We ran r2SCAN on the point defect Ru_V in tetragonal LaVO4 (substitution level 1/6) and found that its net magnetic moment of the simulation cell (spin only) is 1 Bohr magnetons and its largest single-site spin moment (m_max) is 0.652 Bohr magnetons.